DFT results

Within DFT-LDA, C₁₁H₇N (P2₁) is found to have a hole eff. mass (directional harmonic avg.) of 2.741 m₀.

CdI2-type NiO₂ (-3% uniaxial strain along [0001]) was studied in LAK (remark: doubtful), where its hole eff. mass (directional harmonic avg.) equals 3.691 m₀.